Computed values

rhombohedral lanthanum indium gallium iodide LaIn2GaI6 (R3, no. 146) / r2SCAN+rVV10 / formation energy: -0.90 eV per atom
AgZn15 (P-6m2) / r²SCAN / formation energy: -0.01 eV per atom
rhombohedral cesium iridium hydride Cs4IrH6 (R-3c, no. 167) / r2SCAN+rVV10 / formation energy: -0.36 eV per atom
KFeP (P4/nmm) / r2SCAN+rVV10 / formation energy: -0.43 eV per atom
Ge4Te9 (Pca21) / r2SCAN+rVV10 / formation energy: -0.02 eV per atom
tetragonal scandium magnesium antimonide Sc2MgSb2 (P4/mbm, no. 127) / r²SCAN / formation energy: -0.78 eV per atom
orthorhombic Ra2LaCu2CoO7 (Pmmm, no. 47) / r2SCAN+U / formation energy: -2.09 eV per atom
monoclinic Cs2Cu(SeO4)2·4H2O (P21/c, no. 14) / r²SCAN / formation energy: -1.12 eV per atom